Computed values

* BaCrN<sub>2</sub> in P4/nmm: r2SCAN bulk modulus 113 GPa
* Ba<sub>3</sub>Pd<sub>2</sub>Bi<sub>3</sub> in Cmcm: r²SCAN+rVV10 bulk modulus 46 GPa